Calculated properties

With LAK on r2SCAN geometries, we obtain for an O atom (bonded to 1 In, 2 Ga and 1 Zn; 3.99 Å from the defect) at interstitial H (charge +1; as a hydroxyl; nearest metals Zn at 2.4 Å, Zn at 2.4 Å, Zn at 2.4 Å, Ga at 2.4 Å and In at 2.7 Å) in InGaZnO<sub>4</sub> in a low-density amorphous state at 5.53 g/cm³ (remark: such values missed their lab check; a learned potential made the glass) a quadrupole coupling C_Q of ¹⁷O of -2.22 MHz.
With HSE06 + Boltzmann transport with a constant relaxation time, we obtain for Cu1 Nb4 Si1 in #124 (r2SCAN lattice parameters and atomic positions) (remark: the same calculation in r2SCAN missed its lab check on Hall coefficients for a constant mean free path; the mean Hall coefficient's sign depends on the scattering that is assumed; so anisotropic that a polycrystal's value can lie far from the mean) an ordinary weak-field Hall coefficient at 295 K (negative if electron-like) (field along a) of -2.98 ×10⁻¹⁰ m³/C, an ordinary weak-field Hall coefficient at 295 K (negative if electron-like) (field along c) of 1.00 ×10⁻¹⁰ m³/C and an ordinary weak-field Hall coefficient at 295 K (negative if electron-like) (averaged over directions) of -1.65 ×10⁻¹⁰ m³/C.
With DFT (r2SCAN), we obtain for an additional lead atom in the amorphous Si<sub>3</sub>N<sub>4</sub> matrix (net charge +2, mean of per-cell minimum-energy sites) (remark: a learned potential made the glass; the guest binds to a flaw of the glass in some cells) a Bader charge of Pb of 1.23 e and a net spin moment of 0 μB.
With DFT (r2SCAN), we obtain for an O atom (bonded to 1 In and 2 Ga at 1.85 to 2.14 Å) (the lower in coupling of 2 such) in amorphous In-Ga-Zn oxide (In:Ga:Zn = 2:3:1) (defect-free, quenched sample 2) (remark: such values missed their lab check; a learned potential made the glass) a quadrupole coupling C_Q of ¹⁷O of 3.46 MHz and a field-gradient asymmetry η of 0.74.
Calculations on the reaction O-H* + Ru(EtCp)(dmpd) → O-Ru(dmpd)* + EtCpH (Ru(EtCp)(dmpd) = (2,4-dimethylpentadienyl)(ethylcyclopentadienyl)ruthenium) on a-Ta<sub>2</sub>O<sub>5</sub> with a surface OH coverage of 4.7 per nm² (cell footprint 1.27 nm², gas pressure set to 10 Pa) with transition-state theory on rev-vdW-DF2//r2SCAN+rVV10 (remark: this method missed its lab check on sticking probabilities; one patch of a glass that a learned potential made; the product can fall back, so it assumes a further step that takes 1 s; the saddle may be that of another motion; the slab has a lower form; with estimated vibrations) yield a log10 of the net rate per site in s⁻¹, ignoring competing reactions (150 °C) of -6.9, a log10 of the net rate per site in s⁻¹, ignoring competing reactions (250 °C) of -8.3, a log10 of the net rate per site in s⁻¹, ignoring competing reactions (350 °C) of -9.1 and a log10 of the net rate per site in s⁻¹, ignoring competing reactions (450 °C) of -9.3.
With r2SCAN+rVV10, we obtain for initially bare TiN(100), after adsorbing 5.6 O per nm² (0.71 nm² cell) (remark: a rebuilt layer, which a real surface needn't reach) a mean Bader charge before the modification (surface Ti bonded to 2 O of the added atoms) of 1.84 e, a mean Bader charge after the modification (surface Ti bonded to 2 O of the added atoms) of 2.14 e, a mean length of the intact back bonds to N before the modification (surface Ti bonded to 2 O of the added atoms) of 2.118 Å and a mean length of the intact back bonds to N after the modification (surface Ti bonded to 2 O of the added atoms) of 1.914 Å.
Calculations on the reaction C4H12NSi* + H2O → C4H13NOSi + H* at a full inhibitor layer of bis(dimethylamino)dimethylsilane (bound by SiMe2(NMe2)2 + H* → SiC4H12N* + C2H7N; 1.4 per nm²) on Cu2O(100) with 5.6 bridging OH per nm² (a model of copper's native oxide) (1.43 nm² cell) with r2SCAN+rVV10 yield a length of the new H-O bond in the product of 0.97 Å.
With ωB97X-D3(BJ), we obtain for gaseous In(OH2)⁻ (triplet, in loosely held pieces, anion of: aquaindium) a In-O distance of 3.734 Å.
Calculations on Mg/Si co-substituted wurtzite GaN with cation-site fractions of 8.33% Mg and 8.33% Si (film orientation (0001), 0% biaxial strain, Ga<sub>40</sub>Mg<sub>4</sub>Si<sub>4</sub>N<sub>48</sub> simulation cell, one quasi-random structure) with r2SCAN+rVV10 (remark: not checked against measurements) yield a longitudinal sound speed along c at open circuit of 8.28 km/s.
Calculations on the gas-phase reaction H2O + SiH(OSiH3)3 → H2 + Si(OH)(OSiH3)3 (second reactant: a molecular model of a hydride; surface modeled: silica) with ωB97M-V//ωB97X-D3(BJ) (remark: not checked against measurements) yield an activation enthalpy at 298 K (from separated reactants, singlet path) of 131.6 kJ/mol.
With DFT (r2SCAN), we obtain for an O atom (neighbours Ga at 1.86 Å (which has 3 O), Zn at 1.90 Å (4 O), Zn at 1.94 Å (5 O); 2.87 Å from the defect) at an O vacancy (charge +1; the missing O was bonded to 2 Ga and 1 Zn; nearest metals Ga at 1.6 Å, Zn at 2.6 Å, Ga at 2.7 Å, Ga at 3.1 Å and Zn at 3.2 Å) in amorphous GaZnO_x (Ga/Zn = 1/1) (remark: a learned potential made the glass; this form is never the stable one in HSE06) a net s spin on the atom (in its PAW sphere) of 0.007 electrons and a net p spin on the atom (in its PAW sphere) of 0.056 electrons.
Calculations on the Σ77 (645)[11-2] symmetric tilt grain boundary in fcc Ir with DFT (r2SCAN) yield a radius of the largest interstitial hole, to the nearest nucleus of 2.24 Å.
With rev-vdW-DF2, we obtain for an ordered monolayer of the carboxylic acid C11H5F17O2 (R-COOH → RCOO* + ½ H2, R = 1H,1H,2H,2H-perfluorodecyl) on (0001) face of bare ruthenium (molecules packed at 2.27 per nm², 1 to a cell) (remark: this kind of calculation missed its lab check; such changes were mostly too negative) a change in work function on coating of -0.72 eV.
Calculations on gaseous TeMeBr (name: bromo(methyl)tellurium) with PBE0-D3(BJ)//ωB97X-D3(BJ) (remark: not checked against measurements) yield a vertical ionization energy of 8.16 eV, an adiabatic ionization energy of 8.12 eV, a vertical electron affinity of 0.62 eV, an adiabatic electron affinity of 1.62 eV and an anion vertical detachment energy of 2.51 eV.
With B3LYP-D4/C-PCM, we obtain for the first transition state in the aqueous cleavage of the Si-O bond of Si(OH)2-O in the ring Si(OH)2O(SiH2O)2 (a cluster model of strained SiO2) by water (helped by H3PO4) (3 further explicit waters, etchant at 1 mol/L, associative path; at this point: Si-O forms) a Si-O distance (bond to the leaving group) of 1.705 Å, a magnitude of the imaginary frequency of 119 cm-1, a Si-O distance (forming bond) of 2.312 Å and an angle between the forming bond and the bond to the leaving group of 175 degrees.
Calculations on the Ni adatom on Al-terminated D513 Ni2Al3(10-11) (most stable termination, unreconstructed) with DFT-PBEsol (remark: not checked against measurements) yield an effective formation energy (against the bulk, stoichiometric crystal at 300 °C) of 0.75 eV.
With rev-vdW-DF2, we obtain for the reaction HI* + Br* → HBr* + I* on Mo(110) precovered with 6.2 I per nm² (surface cell area 1.12 nm²) (remark: this method missed its lab check on clean surfaces' barriers; only an estimate, as no saddle converged) an activation barrier from the separately adsorbed reactants of 1.64 eV, a reverse activation barrier from the separately adsorbed products of 1.66 eV and an energy of the transition state less that on the clean surface, both relative to the gas of 2.66 eV.
With ωB97M-V//ωB97X-D3(BJ), we obtain for the gas-phase ion-pair formation e⁻ + RhH(OAc)2 → RhH(OAc)⁺ + OAc⁻ + e⁻ (remark: not checked against measurements) a thermochemical threshold energy at 0 K of 8.80 eV.
Calculations on an O atom (bonded to 3 Ga at 1.84 to 2.26 Å) in amorphous Ga2O3 (defect-free, quenched sample 4) with r2SCAN with semicore states (remark: such values missed their lab check; a learned potential made the glass; the sign means little, as η is near 1) yield a quadrupole coupling C_Q of ¹⁷O of -4.60 MHz.
Calculations on a (001)-oriented TiO<sub>2</sub>/GeO<sub>2</sub> superlattice in the rutile structure (1 and 1 cation planes in turn, stress-free, space group Cmmm, the ideal rutile cell's axes a ≤ b) with DFT (LDA) (remark: not checked against measurements) yield a lattice constant a of 4.495 Å, a lattice constant b of 4.495 Å, a lattice constant c of 2.871 Å, a volume per formula unit of 29.00 Å³ and a largest deviation of a cell angle from 90° of 0.2 degrees.
With transition-state theory on r2SCAN+rVV10, we obtain for the reaction GeH3SiH3(g) + H* → GeH3* + SiH4(g) (exchange with a surface group; the molecule's Ge atom gives one of its own H atoms to the leaving group, and takes the surface's) at a surface Ge atom next to Ge on H-passivated Si(001)-2×1 (2.36 nm² supercell) (remark: not checked against measurements) a log10 of the rate constant of crossing the barrier in s⁻¹ (from the adsorbed state, 800 °C) of 6.4.
Calculations on an R-stacked bilayer of trigonal prismatic MoS<sub>2</sub> with the top-layer anions directly above the bottom-layer metal atoms (biaxial strain ε = -1%, site order: bottom to top, uppercase = anion) with HSE06 on r2SCAN+rVV10 geometries (remark: not checked against measurements) yield a calculated band gap of 1.99 eV.
Calculations on an intermediate of the gas-phase ligand exchange WOCl4 + Al(CH3)3 → WO(CH3)Cl3 + Al(CH3)2Cl (singlet, with both the old and the new bonds) with r2SCAN-D4//ωB97X-D3(BJ) (remark: not checked against measurements) yield an enthalpy at 298 K relative to the separated reactants of -41.1 kJ/mol.
Calculations on wurtzite Al0.75Sc0.25N with Hf on 8.33% of the cation sites and C on 8.33% of the anion sites (stress-free, one quasi-random Al32Sc12Hf4C4N44 cell, single domain) with DFT (r2SCAN) (remark: the same calculation in r2SCAN+rVV10 missed its lab check) yield a piezoelectric constant d33 of 18.1 pm/V, a piezoelectric constant d31 of -6.6 pm/V, a piezoelectric constant d15 of -1.9 pm/V and a piezoelectric constant d33,f of a clamped film (along c) of 10.87 pm/V.